Calculated properties

r2SCAN gives N on O's site next to Si on La's site in hexagonal La2O3 in P-3m1 (charge +3, at a 4-fold site of O, C1 symmetry) a N–O bond length at the defect of 1.370 angstrom, an average distance between the defect Si atom and 3 neighboring O atoms of 1.637 angstrom and a total magnetic moment (spin contribution) of 1 μB.

RPBE at r2SCAN's lattice gives the N_O–Ca_Al center in corundum (aluminium oxide) (charge 0, C1 symmetry) a N–O bond length at the defect of 1.605 angstrom.